Simulation summary

compound & space group & method & formation enthalpy [eV per atom] \\
\hline
AlGa$_{4}$N$_{2}$P$_{3}$ & R3m, rhombohedral & r2SCAN meta-GGA & -0.4 \\
half-Heusler PbPdZr & - & MACE-MPA-0 (machine-learned potential) & -0.5 \\